Simulation summary

1. CuGaBr₄ (I4̄): PET-MAD-S 1.6 (machine-learned potential) lowest optical phonon at the zone centre (negative if imaginary) 49.38 cm⁻¹
2. AuGaS2 (P42/m): DFT (PBEsol) lowest optical phonon at the zone centre (negative if imaginary) 49.08 cm⁻¹, mean electronic relative permittivity 4.662, long-wavelength refractive index (mean over directions) 2.159, birefringence (extraordinary less ordinary index) 0.116
3. Ce₂O₂Cl₅ (Cmmm): MACE-MPA-0 (machine-learned potential) lowest optical phonon at the zone centre (negative if imaginary) 21.13 cm⁻¹
4. La2PtLi (Pmc21): PET-OMat-S (machine-learned potential) lowest optical phonon at the zone centre (negative if imaginary) 44.69 cm⁻¹
5. C₆H₇NO₃ (P2₁/m), at 3 GPa: PET-OMAD-S+D3(BJ) (machine-learned potential) lowest optical phonon at the zone centre (negative if imaginary) 68.41 cm⁻¹
6. BaTaIrO₆ (P312): DFT (PBEsol) lowest optical phonon at the zone centre (negative if imaginary) 78.88 cm⁻¹
7. Sn₂PbCdS₄ (Cmmm): vdW-DF-cx lowest optical phonon at the zone centre (negative if imaginary) 45.44 cm⁻¹
8. Ti₃Cu₂In₃ (P6̄2m): SevenNet-0 (machine-learned potential) lowest optical phonon at the zone centre (negative if imaginary) 67.28 cm⁻¹